Calculated properties

harmonic transition-state theory on rev-vdW-DF2 predicts that the reaction (CH3)2NNH2* → N(CH3)2* + NH2* on Mo(110) precovered with 3.6 PF3 per nm² (1.12 nm² cell) (remark: this method missed its lab check on clean surfaces' barriers; any barrier to entering the layer is left out; may be too fast, as any rise to the separated fragments isn't counted) has a log10 γ (reaction probability per gas-phase collision with the surface, no blocking by the layer, 300 °C) of 0.0.